When MgCa in Pm$\bar{3}$m, No. 221 is calculated with LDA, the volume is 28.7 Å3/atom.